Simulation summary

GaSbSc₂SeTe₅ (space group Pm, no. 6) by DFT (PBE) -> energy of mixing from GaSb3SeTe5 and GaSc3SeTe5 in the Pm structure -2.938 meV/atom